Computed values

r2SCAN run on a-In–Ga–Zn–O with cation ratio In:Ga:Zn = 1:3:6, O atom (neighbours Zn at 1.83 Å (which has 2 O), Zn at 1.92 Å (4 O), Zn at 2.00 Å (4 O), Zn at 2.48 Å (4 O); 4.19 Å from the defect) at an O vacancy holding one H (charge 0; as H on metal; the missing O was bonded to 2 Ga and 1 Zn; nearest metals Ga at 1.8 Å, Zn at 2.0 Å, Ga at 2.4 Å, Zn at 2.5 Å and Zn at 3.1 Å) (remark: not checked against measurements; a learned potential made the glass; it may ionize in a larger cell; this form is never the stable one in HSE06) finished: contact hyperfine parameter for O-17 = -56.3 MHz, smallest-magnitude ¹⁷O A-tensor principal component = -45.3 MHz, oxygen-17 principal hyperfine parameter A of intermediate magnitude = -45.7 MHz, principal ¹⁷O HFCC (largest in magnitude) = -78.0 MHz
LAK on r2SCAN geometries run on a-Ga2O3, O atom (neighbours Ga at 1.87 Å (which has 4 O), Ga at 1.87 Å (4 O), Ga at 1.88 Å (3 O); 2.98 Å from the defect) at an O vacancy (charge +1; the missing O was bonded to 3 Ga; nearest metals Ga at 1.9 Å, Ga at 2.2 Å, Ga at 2.3 Å, Ga at 3.3 Å and Ga at 3.4 Å) (remark: not checked against measurements; a learned potential made the glass; this form is never the stable one in HSE06) finished: contact hyperfine parameter for O-17 = -78.0 MHz, smallest-magnitude ¹⁷O A-tensor principal component = -67.0 MHz, oxygen-17 principal hyperfine parameter A of intermediate magnitude = -67.0 MHz, principal ¹⁷O HFCC (largest in magnitude) = -100 MHz
LAK on r2SCAN geometries run on a-In–Ga–Zn–O with cation ratio In:Ga:Zn = 1:1:2, O atom (neighbours Ga at 1.82 Å (which has 3 O), Zn at 1.96 Å (4 O), In at 2.02 Å (4 O); 2.8 Å from the defect) at an O vacancy holding one H (charge 0; as H on metal; the missing O was bonded to 2 Ga and 1 Zn; nearest metals Ga at 1.9 Å, Zn at 2.5 Å, Ga at 2.7 Å, Zn at 3.1 Å and Zn at 3.2 Å) (remark: not checked against measurements; a learned potential made the glass; this form is never the stable one in HSE06) finished: contact hyperfine parameter for O-17 = -45.3 MHz, smallest-magnitude ¹⁷O A-tensor principal component = -34.6 MHz, oxygen-17 principal hyperfine parameter A of intermediate magnitude = -35.5 MHz, principal ¹⁷O HFCC (largest in magnitude) = -65.9 MHz
LAK on r2SCAN geometries run on reduced-density amorphous InGaZnO4 (ρ = 5.24 g cm⁻³), O atom (neighbours Ga at 2.00 Å (which has 4 O), Ga at 2.01 Å (5 O), In at 2.18 Å (4 O), In at 2.24 Å (4 O); 3.16 Å from the defect) at an O vacancy (charge +1; the missing O was bonded to 2 In and 2 Zn; nearest metals In at 2.2 Å, Zn at 2.4 Å, In at 2.5 Å, Zn at 2.6 Å and Ga at 3.7 Å) (remark: not checked against measurements; a learned potential made the glass; this form is never the stable one in HSE06) finished: contact hyperfine parameter for O-17 = -137 MHz, smallest-magnitude ¹⁷O A-tensor principal component = -117 MHz, oxygen-17 principal hyperfine parameter A of intermediate magnitude = -117 MHz, principal ¹⁷O HFCC (largest in magnitude) = -177 MHz
LAK on r2SCAN geometries run on amorphous In-Ga oxide (In:Ga = 1:1), O atom (neighbours In at 2.11 Å (which has 5 O), In at 2.21 Å (5 O), In at 2.21 Å (6 O), In at 2.34 Å (7 O); 2.97 Å from the defect) at an O vacancy holding two H (charge +1; as H2; the missing O was bonded to 1 In and 2 Ga; nearest metals Ga at 1.8 Å, In at 2.1 Å, Ga at 3.0 Å, Ga at 3.0 Å and Ga at 3.2 Å) (remark: not checked against measurements; a learned potential made the glass; it may ionize in a larger cell; this form is never the stable one in HSE06) finished: contact hyperfine parameter for O-17 = -87.0 MHz, smallest-magnitude ¹⁷O A-tensor principal component = -74.0 MHz, oxygen-17 principal hyperfine parameter A of intermediate magnitude = -74.0 MHz, principal ¹⁷O HFCC (largest in magnitude) = -113 MHz
HSE06 on r2SCAN geometries run on amorphous oxide of Ga and Zn in the atomic ratio 1:1, O atom (neighbours Ga at 1.84 Å (which has 4 O), Ga at 1.84 Å (4 O), Zn at 2.03 Å (4 O); 2.49 Å from the defect) at interstitial H (charge 0; as H on metal; nearest metals Zn at 1.7 Å, Zn at 1.8 Å, Ga at 3.2 Å, Ga at 3.3 Å and Ga at 3.3 Å) (remark: a learned potential made the glass; the structure isn't a minimum in HSE06; this form is never the stable one in HSE06) finished: contact hyperfine parameter for O-17 = -31.4 MHz, smallest-magnitude ¹⁷O A-tensor principal component = -19.0 MHz, oxygen-17 principal hyperfine parameter A of intermediate magnitude = -19.2 MHz, principal ¹⁷O HFCC (largest in magnitude) = -56.0 MHz
HSE06 on r2SCAN geometries run on a-In–Ga–Zn–O with cation ratio In:Ga:Zn = 1:3:2, O atom (neighbours Ga at 1.83 Å (which has 4 O), Zn at 1.91 Å (4 O), In at 2.16 Å (5 O); 2.75 Å from the defect) at an O vacancy holding two H (charge +1; as two H on metals; the missing O was bonded to 1 In, 1 Ga and 2 Zn; nearest metals Ga at 1.7 Å, Zn at 1.9 Å, Zn at 2.3 Å, In at 2.8 Å and Zn at 3.5 Å) (remark: a learned potential made the glass; this form is never the stable one in HSE06) finished: contact hyperfine parameter for O-17 = -7.0 MHz, smallest-magnitude ¹⁷O A-tensor principal component = -3.4 MHz, oxygen-17 principal hyperfine parameter A of intermediate magnitude = -3.5 MHz, principal ¹⁷O HFCC (largest in magnitude) = -14.2 MHz
r2SCAN run on amorphous Ga-Zn oxide (Ga:Zn = 1:5), O atom (neighbours Zn at 1.85 Å (which has 3 O), Zn at 1.89 Å (4 O), Zn at 1.89 Å (4 O); 3.14 Å from the defect) at interstitial H (charge 0; as H on metal; nearest metals Zn at 1.7 Å, Zn at 1.8 Å, Zn at 3.1 Å, Zn at 3.3 Å and Ga at 3.3 Å) (remark: a learned potential made the glass; the structure isn't a minimum in HSE06; this form is never the stable one in HSE06) finished: contact hyperfine parameter for O-17 = -11.4 MHz, smallest-magnitude ¹⁷O A-tensor principal component = 1.4 MHz, oxygen-17 principal hyperfine parameter A of intermediate magnitude = 1.8 MHz, principal ¹⁷O HFCC (largest in magnitude) = -37.4 MHz